DFT results

When hcp Ru(10-11) with 16.2 × 10¹⁴ O atoms/cm², randomly deposited and annealed (mean of 2 samples, cut with its top layer 0.34 Å above the next, 105 Å² surface cell) is calculated with LAK + Boltzmann transport (remark: the same calculation in r2SCAN missed its lab check), the fraction of drift momentum lost in surface scattering, 1 - p (0 if specular) is 0.868, the Δρ·d per surface, thick-film limit, averaged over current directions is 7.80 μΩ cm nm, the (ρ<sub>film</sub> − ρ<sub>0</sub>)·t/2 for a thick film with two identical surfaces, j ∥ [1-210] is 7.20 μΩ cm nm and the (ρ<sub>film</sub> − ρ<sub>0</sub>)·t/2 for a thick film with two identical surfaces, j ∥ [10-1-2] is 8.40 μΩ cm nm.